DFT results

We ran r²SCAN on CHfNTi in R3m, No. 160 (in the VTiCN lattice) and found that its ρ0λ within the basal plane is 8.757 10⁻¹⁶ Ω m² and its ρ0λ along c is 8.290 10⁻¹⁶ Ω m².
When CuGe2La2Ni in P-6m2, No. 187 is calculated with PBEsol, the ρ0λ within the basal plane is 17.71 10⁻¹⁶ Ω m², the ρ0λ along c is 160.8 10⁻¹⁶ Ω m², the ν (Hill average) is 0.321, the speed of sound (longitudinal, polycrystalline) is 4.392 km/s, the transverse wave speed cT in a polycrystalline solid is 2.254 km/s and the Debye characteristic temperature from elastic data is 272.6 K.
When Sc2Au3Ag in P4mm is calculated with PBEsol, the ρ0λ within the basal plane is 15.32 10⁻¹⁶ Ω m², the ρ0λ along c is 24.14 10⁻¹⁶ Ω m² and the ν (Hill average) is 0.320.
We ran PBEsol on Cu4Ru in I4/mmm, No. 139 and found that its ρ0λ within the basal plane is 5.922 10⁻¹⁶ Ω m², its ρ0λ along c is 12.14 10⁻¹⁶ Ω m², its ν (Hill average) is 0.348, its speed of sound (longitudinal, polycrystalline) is 5.339 km/s, its transverse wave speed cT in a polycrystalline solid is 2.578 km/s and its Debye characteristic temperature from elastic data is 378.8 K.
When CaLuS2 in P4/mmm, No. 123 is calculated with r²SCAN, the ρ0λ within the basal plane is 16.20 10⁻¹⁶ Ω m² and the ρ0λ along c is 18.08 10⁻¹⁶ Ω m².
When Pd2ZnZr in I4/mmm, No. 139 is calculated with r²SCAN, the ρ0λ within the basal plane is 42.51 10⁻¹⁶ Ω m² and the ρ0λ along c is 28.92 10⁻¹⁶ Ω m².
We ran r²SCAN on SrCu2Ge in R-3m (on the lattice of SrCu2Sn) and found that its ρ0λ within the basal plane is 18.71 10⁻¹⁶ Ω m² and its ρ0λ along c is 44.23 10⁻¹⁶ Ω m².
When BaSc2Y in P4/mmm, No. 123 is calculated with PBEsol, the ρ0λ within the basal plane is 11.07 10⁻¹⁶ Ω m² and the ρ0λ along c is 23.97 10⁻¹⁶ Ω m².